Y₂MnZrS₆ (space group R3), ↑↑↓ | r2SCAN | maximum site-projected spin moment 4.305 μB | E − E(FM start) -3.568 meV per Mn atom
Sc₂ZrCo₃ (space group P4/mmm) | r2SCAN | maximum site-projected spin moment 1.227 μB